NiSi2, (375) surface, fluorite structure, unreconstructed, terrace ending in a whole Si-Ni-Si layer, vicinal to (111), lowest-energy edge termination in PBEsol at midway chemical potentials, whose least coordinated atom is Si with 5 neighbours, with 1 more Si atom per period than the crystal and its terraces would have | r²SCAN+rVV10 on rescaled PBEsol geometries (remark: not checked against measurements) | electron work function 4.83 eV
P42/nmc tetragonal Hf0.5Zr0.5O2 containing 3.12% germanium and 3.12% cerium on the metal sites, zero stress, one Hf15Zr15GeCeO64 special quasirandom structure (SQS) | HSE06 on r²SCAN+rVV10 geometries (remark: not checked against measurements) | E_HOMO − E_HOMO(polar Pca2_1 phase), anion-aligned -0.13 eV | CBM relative to the polar Pca21 phase's CBM, anion-aligned 0.08 eV
1,1,1,5,5,5-hexafluoro-4-hydroxypent-3-en-2-one on clean Pt(111), molecular adsorption, coverage 0.94 nm⁻² | rev-vdW-DF2 | shortest C_ads–Pt_surf bond distance 2.13 Å
the gas-phase protolysis Ni(EtCp)2 + HI → Ni(EtCp)I + EtCpH, EtCpH: 1-ethylcyclopentadiene | r²SCAN-D4//ωB97X-D3(BJ) (remark: the same calculation in ωB97M-V missed its lab check on transition metals' reaction enthalpies) | ΔHr(T = 298 K) -12.3 kJ/mol
freestanding (101)-oriented rutile TiO2 (P42/mnm) film 6 cation layers thick, 2×1 (50 Å²), 1×[O ⟶ 2 Cl] on each face | r²SCAN+rVV10 (remark: not checked against measurements; the k-mesh can miss a band edge) | average bulk-based EA of the two surfaces 5.89 eV
amorphous In-Ga oxide (In:Ga = 2:1), O atom (bonded to 3 In and 1 Ga at 1.83 to 2.36 Å), defect-free, quenched sample 7 | LAK on r²SCAN geometries (remark: such values missed their lab check; a learned potential made the glass) | ¹⁷O quadrupolar coupling constant C_Q 4.04 MHz
HfZrO4 in Pc, C on O's site next to interstitial H, on the O site with 1 Hf + 2 Zr neighbours at a mean 2.11 Å, net spin 0 μB at charge +3 and 1 μB at charge +2, in a metastable form at charge +2 | HISS (remark: it has rearranged away from the named sites; one charge is never the lowest (negative U); the carrier changes its orbital on the way; from an extrapolated curve; such barriers missed their lab check, and real ones can be far lower) | classical electron-capture energy barrier from the crossing of the configuration-coordinate curves, initial charge +3 0.00 eV
hexagonal GaN in P63mc, Be_i at a perfect screw dislocation on the basal plane, Burgers vector 1/3⟨11-20⟩, line along ⟨11-20⟩, core structure: shuffle set, in the middle of a six-membered ring, one defect per 12.7 Å of line | r²SCAN (remark: this method missed its lab check in Si; the core shifts or is rebuilt, so it depends on the defects' spacing) | Eb to the dislocation (q = +2, Eb > 0 attractive) 2.24 eV
NiO (100) surface, no adsorbates, top Ni atom (originally bonded to 5 O) carrying 1 tfac (the surface has 1 H on its O atoms; tfac = trifluoroacetylacetonate), 1.38 nm^2 surface supercell | r²SCAN+rVV10 | Bader charge of the Ni atom 1.27 e | Q_Bader(ligands, total) -0.78 e | outward movement of the Ni atom 0.06 Å | d_min(Ni–surface) 2.03 Å | remaining back-bond count of the Ni atom to the surface 5
β-Si3N4, mercury-for-silicon substitution, charge 0, spin 1, about Cs symmetry, nucleus: N with 2 Si at 1.71 Å and 1 Hg at 2.16 Å, 3.15 Å from the atom with the most spin | HSE06 | ¹⁴N isotropic hyperfine coupling constant 9.02 MHz | ¹⁴N anisotropic hyperfine constant b (A∥ = a + 2b) 14.1 MHz | e²Qq/h (¹⁴N) 4.24 MHz | asymmetry parameter η 0.64 | ∫(ρ↑ − ρ↓) dV over the atom's Voronoi cell 0.551 electrons | s-projected spin magnetization within the atom's PAW sphere 0.014 electrons
CsCl-type NiAl bicrystal with P-for-Al substitution at its Σ5 (210)[001] symmetric tilt boundary, 2.73 solute atoms/nm² | r²SCAN + Landauer transport (remark: this method missed its lab check on pure metals' clean boundaries; may not be converged) | excess specific resistance relative to the clean boundary 0.030 fΩ m² | areal resistance 0.847 fΩ m² | average electron reflection coefficient 46.3 % | Landauer conductance per unit cross-sectional area 0.5463 ×10¹⁵ S/m²
α-Al2O3, copper–zinc defect pair (Cu_i–Zn_Al), charge +1, spin 1/2, about C1 symmetry, nucleus: O with 4 Al at 1.93 to 2.08 Å and 1 Cu at 1.96 Å, 1.96 Å from the atom with the most spin | HSE06 | isotropic ¹⁷O HFCC -33.0 MHz | uniaxial hyperfine constant b of the oxygen-17 nucleus (A∥ = a + 2b) -14.3 MHz | e²qQ/h for ¹⁷O 2.33 MHz | asymmetry parameter η 0.57 | ∫(ρ↑ − ρ↓) dV over the atom's Voronoi cell 0.074 electrons | s-projected spin magnetization within the atom's PAW sphere 0.004 electrons
shorted metal-ferroelectric-metal structure of Pca2_1 HfO2(001) with Mo(110) as top and bottom electrodes, 8 cation planes thick, bcc Mo strained to fit the film, abrupt single-domain model, polarization counted from cubic fluorite, with 1/2 O removed for each outermost cation at its top interface, at the top electrode | PBEsol on r²SCAN+rVV10 geometries (remark: the same calculation in r2SCAN+rVV10 missed its lab check; includes any change in the interface's bonding) | change in electron Schottky barrier height on polarization reversal (P away from minus toward the electrode) 0.61 eV
amorphous indium gallium zinc oxide with an atomic ratio of In:Ga:Zn = 2:1:1, hydroxyl's H at interstitial H (charge -1; with two electrons trapped on metals) | LAK on r²SCAN geometries (remark: such values missed their lab check, which had only other elements; a learned potential made the glass; most sites may ionize in a larger cell; some sites aren't minima in HSE06; most sites include a lasting rearrangement of the glass; most sites are probably less stable than at charge +1) | average absolute value of C_Q(²H) across 33 sites 0.237 MHz | minimum magnitude of the ²H quadrupolar coupling constant C_Q over 33 sites 0.088 MHz | highest absolute value of C_Q(²H) across 33 sites 0.301 MHz | 1σ scatter of absolute ²H C_Q values over 33 sites 0.050 MHz | avg. absolute ²H QCC (C_Q, 6 sites, attached O bonded to 2 In + 1 Zn) 0.253 MHz
amorphous indium gallium zinc oxide with an atomic ratio of In:Ga:Zn = 1:3:6, Ga atom (bonded to 5 O at 1.85 to 2.04 Å), quenched, defect-free, sample ID 8 | LAK on r²SCAN geometries (remark: such values missed their lab check; a learned potential made the glass) | nuclear quadrupole coupling constant C_Q of ⁷¹Ga -18.8 MHz
SiO2 on 4H-SiC(11-20), O atom (bonded to 2 Si at 1.63 Å with an angle of 131°; 2.2 Å from the defect's centre; 0.8 Å into the 4H-SiC from the interface) at a Si vacancy (charge -1; spin moment 1 μB; 2.2 Å into the 4H-SiC from the interface) in a stack | PBEsol ΔSCF on HSE06 geometries (remark: atoms' shifts narrowly missed their lab check; one small model of the interface; the mean of any spin-split line; includes a wider rearrangement of the stack; atoms move off their sites; includes this model's interface dipole) | O 1s CLS vs. mean BE inside defect-free a-SiO2 -1.36 eV
process SiH(CH3)2(OSiH3) + H2O → SiH(OH)(CH3)2 + SiH3(OH) in the aqueous phase, undissociated solutes at 1 mol L⁻¹ in pure water, no explicit solvent molecules | ωB97M-V/SMD//B3LYP-D4 (remark: checked against only a few measurements) | Gibbs free energy of reaction at 25 °C 6.6 kJ/mol | electronic energy of reaction 19.6 kJ/mol
hafnon (HfSiO4), zinc-for-hafnium substitution, overall spin moment 0 μB when the defect charge is 0, 1 μB when it is -1, metastable arrangement when it is -1 | DD-r²SCAN + one-dimensional multiphonon theory with HSE06 coupling (remark: a lower electronic state was found; one charge is never the lowest (negative U); one vibration describes it poorly; other routes probably dominate; such values missed their lab check badly, and real capture can be far faster) | hole capture cross-section σp at 300 K via direct multiphonon emission, defect charge q = -1 before capture 1.7e-19 cm²
surface of dried amorphous SiO2, with exposed Si atoms under strain and 1.4 free OH per square nanometre, surface O atom (bonded to 2 Si, and to Sn of the adsorbate; 0.7 Å below the adsorbate-free surface's top heavy atom) beside intact adsorbed Sn(NMe2)4, at a coverage of 0.69/nm² | HSE06 ΔSCF on r²SCAN+rVV10 geometries (remark: its lab check passed, but had no case like this; one small patch, and a learned potential made the glass; the surface is metastable, as it has a lower form) | O 1s binding energy (referenced to the vacuum level of the adsorbate-free surface, calibrated to one measured line) 537.15 eV | O 1s BE shift from the substrate signal -1.01 eV
initially bare W(100), after adsorbing 10.0 F per nm², 0.80 nm² cell | r²SCAN+rVV10 (remark: r2SCAN+rVV10's magnetism here may be an artefact) | mean atoms-in-molecules (AIM) charge by Bader partitioning for added F with W coordination number 1 -0.61 e | average F–W distance for added F with 1 bonded W neighbours 1.850 Å
SiH4 adsorbed on Co/Si-terminated CoSi(100) precovered with 1.9 (EtCp) per nm², 1.56 nm² cell | r²SCAN+rVV10//rev-vdW-DF2 (remark: the same calculation in rev-vdW-DF2 missed its lab check on clean surfaces; it may split as it lands; the slab's lower magnetic state isn't used) | ΔE_ads (negative for stable adsorption) -1.38 eV
amorphous indium gallium zinc oxide with an atomic ratio of In:Ga:Zn = 5:1:6, O atom (bonded to 4 Zn; 2.86 Å from the defect) at interstitial H (charge -1; as H on metal; nearest metals Zn at 1.6 Å, In at 2.6 Å, Zn at 2.7 Å, Ga at 3.1 Å and Zn at 3.1 Å) | HSE06 on r²SCAN geometries (remark: such values missed their lab check; a learned potential made the glass; usually not the lowest form at this charge; includes a lasting rearrangement of the glass) | ¹⁷O quadrupolar coupling constant C_Q 3.15 MHz
O vacancy with added H near the interface of amorphous SiO2 on monolayer MoS2, in the amorphous SiO2, 1.8 Å away from interface 1 | HSE06+D3(BJ) (remark: one site in one model; one charge is only metastable; includes a wider rearrangement of the stack; this method missed its lab check) | (0/-1) charge transition level above the VBM of monolayer MoS2 2.53 eV
4H-SiC, phosphorus–aluminum defect pair (P_Si–Al_Si), charge-state-specific ground-state geometry | r²SCAN (remark: not checked against measurements) | lowest eigenvalue of the elastic dipole tensor in charge state 0 (positive for lattice expansion) 0.5 eV | intermediate eigenvalue of the elastic dipole tensor in charge state 0 (positive for lattice expansion) 1.1 eV | largest eigenvalue of the defect force-dipole tensor at charge 0 (positive when the defect expands the lattice) 2.3 eV
hexagonal Re in P63/mmc, freestanding (10-10) thin film (t = 1.91 nm), 16 atomic layers thick, both Re surface layers 0.80 Å above the subsurface layer as cut, current in the [0001] direction at 300 K | r²SCAN (remark: not checked against measurements) | ballistic conductance per unit width for a Fermi level shift of -0.2 eV 28.3 G₀/nm | ballistic conductance per unit width for a Fermi level shift of -0.1 eV 27.7 G₀/nm | ballistic conductance per unit width for a Fermi level shift of +0.1 eV 25.2 G₀/nm | ballistic conductance per unit width for a Fermi level shift of +0.2 eV 24.9 G₀/nm
F loss from SiF2CH3* to give SiFCH3* and F* on the Si-terminated (210) facet of HfSi (axis convention b < c < a) | rev-vdW-DF2 (remark: not checked against measurements) | reaction energy with each species adsorbed separately -0.17 eV
gas-phase dissociative ionization e⁻ + TeMe(NHtBu) → Te(NHtBu) + CH3⁺ + 2 e⁻ | PBE0-D3(BJ)//ωB97X-D3(BJ) (remark: not checked against measurements) | thermochemical reaction threshold ΔE(0 K) 12.10 eV
gaseous PH(SiH3), name: hydrido(silyl)phosphorus | binary-encounter-Bethe (BEB) theory on G0W0 levels//ωB97X-D3(BJ) (remark: not checked against measurements) | electron-impact total ionization cross section (TICS) at 10 eV 0.0431 Å² | electron-impact total ionization cross section (TICS) at 12 eV 0.549 Å² | electron-impact total ionization cross section (TICS) at 15 eV 2.02 Å² | electron-impact total ionization cross section (TICS) at 20 eV 4.40 Å² | electron-impact total ionization cross section (TICS) at 30 eV 7.41 Å² | electron-impact total ionization cross section (TICS) at 50 eV 9.07 Å²
amorphous indium gallium zinc oxide with an atomic ratio of In:Ga:Zn = 1:4:1, O atom (bonded to 2 In and 2 Ga; 3.12 Å from the defect) at an O vacancy holding one H (charge -1; as H on metal; the missing O was bonded to 1 In, 1 Ga and 2 Zn; nearest metals Zn at 1.9 Å, Zn at 2.0 Å, Ga at 2.2 Å, In at 2.2 Å and Ga at 3.4 Å) | r²SCAN (remark: such values missed their lab check; a learned potential made the glass; metals trap two of the electrons, and in HSE06 such forms are almost never as stable as charge +1; includes a lasting rearrangement of the glass) | ¹⁷O quadrupolar coupling constant C_Q 2.58 MHz | electric field gradient asymmetry parameter 0.82
the reaction Zr(CH3O)(MeCp)* → Zr(CH3O)* + (MeCp)* on Si-terminated ZrSi2(021) (axes c < a < b) | r²SCAN+rVV10//rev-vdW-DF2 (remark: the same calculation in rev-vdW-DF2 missed its lab check; close to its periodic image, so may depend on the cell's size; the barrier may be too low, as DFT didn't follow the whole path; a much lower path may exist) | intrinsic activation energy of the surface step, from the adsorbed reactant 2.08 eV
cubic ordered In0.25Al0.75P in P-43m, cobalt-for-indium substitution, ordered alloy, under the most favorable growth conditions for the defect, Δμ_Co = -0.53 eV and Δμ_In = -0.24 eV relative to the elemental phases | r²SCAN with HSE06 band edges (remark: not checked against measurements) | E_form at the VBM (q = +2) 1.76 eV | E_form at the VBM (q = +1) 1.69 eV | E_form at the VBM (q = 0) 2.07 eV | E_form at the VBM (q = -1) 2.74 eV | E_form at the VBM (q = -2) 5.25 eV | formation energy ΔEf with the Fermi level at the center of the bandgap 1.54 eV
cubic Cu in Fm-3m, (100) cleavage with Zr replacing Cu atoms at the fracture plane, Γ_Zr = 3.92 nm⁻² (1 per 4 primitive 2D cells), cell charge q = 0, cleaved between atomic planes spaced by 1.79 Å | PBEsol on rescaled r²SCAN geometries (remark: not checked against measurements) | relaxed work of separation W_sep (both surfaces combined) 3.35 J/m²